Computed values

Compound & Space group & Case & Functional & Remark & Change in the work of rigid separation from the pure host value, per vanadium atom [eV] & σ_max of the rigid traction–separation curve (estimated at the r²SCAN peak position) [GPa] & Peak traction change Δσ_max/σ_max,0 relative to the pure crystal (estimated at the r²SCAN peak opening) [%] \\
\hline
Ir & Fm3̄m & cleavage along a (111) plane doped with V at Ir sites, V areal density 3.91 nm⁻², i.e. 1 per 4 in-plane primitive cells, uncharged cell, interlayer spacing 2.22 Å at the cut & PBEsol on rescaled r²SCAN geometries & not checked against measurements; may be of another magnetic state & 0.68 & 46.4 & 3.6 \\